Simulation summary

| Compound | Space group | System | Method | Remark | Result |
|---|---|---|---|---|---|
| Sc3Ag3InSe8 | R-3m | neutral In_{Sc}, 30-atom cell, chemical potentials of the pure elements | GGA-PBEsol | - | defect formation energy 2.9 eV |
| Cs2RbKCd4Sb2As2 | P1 | - | MACE-MPA-0 (machine-learned potential) | - | atomic volume 35 Å³ per atom |
| Nb2Au(100) slab | P4/nmm | 6.7 Å thick film | DFT-LDA | - | work function 3.6 eV |
| Mg2CdHg2Te5 | C222 | - | HSE06 hybrid DFT | - | enthalpy of formation -0.6 eV atom⁻¹ |
| BaEu3H4Cl4 | I4mm | - | r2SCAN meta-GGA | - | calculated energy band gap 0.6 eV |
| Sn5HgSe6 | C2/m | - | DFT-LDA | - | mean density of states in a window of roughly ±0.4 eV centred on EF 0.311 states/eV per atom |
| HfSn2PtSe8 | - | Ga_{Sn} (site 2 of 2) in a sheet, 1/6 substitution | r2SCAN meta-GGA | - | work function 6.1 eV |
| CdSnZn2Te4 | I-4 | (100) surface, 13.0 Å film | r2SCAN meta-GGA | doubtful: the cells may differ in a second way, such as a distortion that only some of them made, so their differences needn't come from the stated change | calculated direct gap Eg,dir 0.974 eV |